Calculated properties

Crystal & Case & Functional & Interatomic distance across the newly formed Cu–O bond in the relaxed product [angstrom] \\
\hline
Cu₂O(100) model of the Cu native oxide, with 5.6 bridging OH sites per nm² & reaction OH* + AcOH → OAc* + H2O (AcOH = acetic acid), 1.43 nm² periodic slab model & r2SCAN+rVV10 & 1.96 \\